DFT results

r²SCAN predicts that Sr₂FeRuO₄ (I4/mmm) has a me* of 0.48 m_0.
r2SCAN+rVV10 predicts that TlCu₂TaS₄ (Ama2) has a me* of 1.35 m_0.
r²SCAN predicts that GeBr₂ (Pnnm) has a me* of 0.41 m_0.
r²SCAN predicts that hexagonal Y₂O₂S has a me* of 0.70 m_0.
r2SCAN+rVV10 predicts that K2NiF4-type Ba₂PbO₄ has a me* of 0.47 m_0.
r2SCAN+D4 predicts that Cu₃I₂Cl (Imm2) has a me* of 0.23 m_0.
r²SCAN gives MgBe₂N₂ (P-3m1) a me* of 0.60 m_0.
r²SCAN gives RbNaP₃ (Fmmm) a me* of 0.50 m_0.
r²SCAN gives TlInS₂ (R-3m) a me* of 0.27 m_0.
r2SCAN+rVV10 gives InOBr (Pmmn) a me* of 0.29 m_0.
r2SCAN+rVV10 predicts that LiCrS₂ (P-3m1) has a me* of 1.37 m_0.
r²SCAN predicts that Sr₆Si₂NH (R-3) has a me* of 0.34 m_0.